Calculated properties

| crystal | system | functional | remark | result |
|---|---|---|---|---|
| amorphous SiO2 with 4.1 OH per nm², carrying the product of O-H* + Mo(PhEt)2 → O-Mo(PhEt)(PhEt·H)* | reaction Mo(PhEt)(PhEt·H)* + H2 → MoH(PhEt)(PhEt·H)* + H* (with that H on an atom that held the fragment, and then MoC16H22 leaves to the gas), 1.45 nm² cell, gas at 10 Pa | transition-state theory on HSE06-D3(BJ)//r2SCAN+rVV10 | not checked against measurements; a lower path may exist; an approximate top, which may be no true saddle; an upper limit; one patch of a glass that a learned potential made; the precursor's own reaction is doubtful; the saddle covers only part of the step; the slab has a lower form | common logarithm of the net per-site reaction rate in s⁻¹ at 150 °C, competition from other reactions ignored -7.7; common logarithm of the net per-site reaction rate in s⁻¹ at 250 °C, competition from other reactions ignored -5.6; common logarithm of the net per-site reaction rate in s⁻¹ at 350 °C, competition from other reactions ignored -4.2; common logarithm of the net per-site reaction rate in s⁻¹ at 450 °C, competition from other reactions ignored -3.1 |
| clean TiN(100) surface | reaction SiMe2(C2H4CF3)(NMe2) → SiMe2(C2H4CF3)* + NMe2* (SiMe2(C2H4CF3)(NMe2) = (dimethylamino)dimethyl(3,3,3-trifluoropropyl)silane), surface cell area 1.16 nm² | r2SCAN+rVV10 | not checked against measurements | reaction energy to the adsorbed products, relative to the separated reactants -0.68 eV |
| amorphous HfO2 surface with an OH density of 6.7 nm⁻² | reaction C7H8N* + H* → toluidine at a full inhibitor layer of p-toluidine (bound by toluidine + OH* → C7H8N* + H2O; 4.2 per nm²), surface cell area 1.19 nm² | transition-state theory on HSE06-D3(BJ)//r2SCAN+rVV10 | r2SCAN+rVV10 missed its lab check on layers' densities and losses; one patch of a glass that a learned potential made | common logarithm of the net per-site reaction rate in s⁻¹ at 150 °C, competition from other reactions ignored 1.9; common logarithm of the net per-site reaction rate in s⁻¹ at 250 °C, competition from other reactions ignored 5.2; common logarithm of the net per-site reaction rate in s⁻¹ at 350 °C, competition from other reactions ignored 7.3; common logarithm of the net per-site reaction rate in s⁻¹ at 450 °C, competition from other reactions ignored 8.7 |
| clean tungsten (110) surface | reaction [C4H9S]* + Zr(NMe2)4 → NMe2* + [C4H9S]Zr(NMe2)3 (Zr(NMe2)4 = tetrakis(dimethylamido)zirconium) at a full inhibitor layer of butanethiol (bound by BuSH → C4H9S* + ½ H2; 6.1 per nm²), surface cell area 1.48 nm² | rev-vdW-DF2//r2SCAN+rVV10 | not checked against measurements; an inhibitor lifts off the surface, over an unknown barrier; from a constrained structure, not a true saddle | ΔE_TS (vs. separated reactants) 7.79 eV; activation barrier relative to the adsorbed state 8.21 eV |
| bare Ru(0001) | reaction Cu(hfac)2 → Cu(hfac)* + hfac* (Cu(hfac)2 = bis(hexafluoroacetylacetonato)copper) at a full inhibitor layer of aniline (bound by aniline → C6H6N* + ½ H2; 1.9 per nm²), 1.57 nm² cell, gas at 10 Pa | transition-state theory on rev-vdW-DF2//r2SCAN+rVV10 | not checked against measurements; from a constrained structure, not a true saddle; with estimated vibrations | common logarithm of the net per-site reaction rate in s⁻¹ at 150 °C, competition from other reactions ignored 4.1; common logarithm of the net per-site reaction rate in s⁻¹ at 250 °C, competition from other reactions ignored 4.0; common logarithm of the net per-site reaction rate in s⁻¹ at 350 °C, competition from other reactions ignored 4.0 |
| clean copper (111) surface | reaction [C6H5S]* + HfCl4 → Cl* + [C6H5S]HfCl3 at a full inhibitor layer of benzenethiol (bound by PhSH → C6H5S* + ½ H2; 5.4 per nm²), at a gas pressure of 10 Pa, in a 1.48 nm² simulation cell | transition-state theory on optB88-vdW//r2SCAN+rVV10 | not checked against measurements; from a constrained structure, not a true saddle; the top may be a constrained point on the way into the layer; with estimated vibrations | common logarithm of the net per-site reaction rate in s⁻¹ at 150 °C, competition from other reactions ignored -8.7; common logarithm of the net per-site reaction rate in s⁻¹ at 250 °C, competition from other reactions ignored -7.0; common logarithm of the net per-site reaction rate in s⁻¹ at 350 °C, competition from other reactions ignored -5.9 |